Simulation summary

With HSE06@PBE, we obtain for a neutral S vacancy (site 5 of 5) in Mg2Zn3S5 [Cm] (30-atom cell) a computed widest gap near the Fermi level of 2.524 eV and a computed gap between filled and empty levels of 2.524 eV. Calculations on neutral antisite carbon on the silicon sublattice (site 2 of 4) in Si6C5Ge [No. 25] (48 atoms per supercell) with r2SCAN meta-GGA yield a mean outward shift of the defect site's first shell of neighbours of -0.236 Å and a largest shift of a host atom of 0.405 Å. With PET-OMAD-S (machine-learned potential), we obtain for SnGe5C6 [No. 8] a shear modulus (Hill average) of 124.4 GPa, a Young's modulus (Hill average) of 299.1 GPa, a highest zone-centre vibration of the computed cell of 759.9 cm⁻¹, a Poisson's ratio (Hill average) of 0.202, a Vickers hardness (empirical estimate) of 18.78 GPa and a longitudinal speed of sound in a polycrystal of 7.385 km/s. With WC, we obtain for KO3Br(11-20) surface [No. 160] (11.8 Å thick layer) a computed smallest direct gap of 3.998 eV. With DFT (PBE), we obtain for delta-HfN(0 0 1) surface (13.6 Å thick layer) a work function of 2.33 eV. In experiments on HfN (Fm-3m), the work function is 3.7 eV. With PBEsol+D3(BJ), we obtain for a sheet of 2H-SnS2 [P-3m1] (2 layers) an ionization potential of 6.71 eV. In the lab, SnS2 (P-3m1) shows an ionisation energy of 6.44 eV (single crystal, 300 K, slight surface contamination, possible band bending, XPS). With PBE+D3, we obtain for a 2D slab of CuSe [No. 59] (1L nanosheet) a density of states within about 0.2 eV of the Fermi level of 0.390 states/eV per atom. With DFT (PBEsol), we obtain for ordered Si0.875Ge0.125 [No. 215] a computed widest gap near the Fermi level of 0.277 eV and a computed gap between filled and empty levels of 0.277 eV. With DFT-LDA, we obtain for Cu2AlInSe4 [I-4] a bulk modulus of 73 GPa. With r2SCAN meta-GGA, we obtain for Fe3O4 [No. 141] a lattice constant a of 5.908 Å and a lattice constant c of 8.353 Å. Calculations on the (001) surface of Ca2VN3 [C2/c] (17.2 Å film) with r2SCAN meta-GGA yield an ionization potential of 4.59 eV. With PET-MAD-S 1.6 (machine-learned potential), we obtain for AgSn2 [No. 139] a formation energy of 0.14 eV/atom. With DFT (PBE), we obtain for WMoC(0 0 1) surface [No. 14] (9.1 Å thick layer) a surface energy of 3.07 J/m2. Calculations on a neutral Cu interstitial in Zn2SiO4 [I-42d] (28-atom cell) with DFT (PBE) yield a largest shift of a host atom of 1.209 Å. With DFT (PBE), we obtain for K2Pb2Si2O7 [No. 147] (remark: without LO-TO splitting) a highest zone-center phonon of 958 cm-1. With DFT (PBE), we obtain for ordered NiGe0.5Si0.5(0 1 0) surface [No. 11] (6.8 Å thick layer) a mean distance to the nearest neighbour of 2.285 Å, a distance between the film's outermost nuclei of 5.286 Å and a shortest distance between two atoms of 2.252 Å. Calculations on B substituting for C in Ti3C2Ge [P63/mmc] (25% B) with DFT (PBEsol) (remark: doubtful: the average over energy may be far from the value at the Fermi level itself, and can even change the other way) yield a density of states within about 0.4 eV of the Fermi level of 0.378 states/eV per atom. Calculations on Bi substituting for Ti in HfZr2TiO8 [Pm] (1 in 4) with vdW-DF-C09 (remark: doubtful: it includes the strain energy of another functional's geometry) yield a substitution energy of 7.32 eV. Calculations on SrCaTi2O6 [Fm-3m] with PET-OMat-S+D3(BJ) (machine-learned potential) yield a volume of 11.8 Å³/atom. Calculations on Zn substituting for Ga in zinc-blende GaSb [F-43m] (1 in 16) with DFT (PBEsol) yield a substitution energy of 0.19 eV. Calculations on ordered Zr0.5Ti0.5O2 [No. 12] with SevenNet-l3i5 (machine-learned potential) yield a volume of 13.3 Å³/atom. Calculations on Cs2Pb2Br3Cl3 [No. 69] with DFT (PBEsol) yield an electron effective mass of 0.19 m_e. With DFT (PBE), we obtain for Y4NiPt3Sb4 [P-43m] a formation energy of -1.13 eV/atom. Calculations on HInO2(1 0 0) surface [No. 31] (5.0 Å thick layer) with DFT (PBE) yield an ionization potential of 6.20 eV.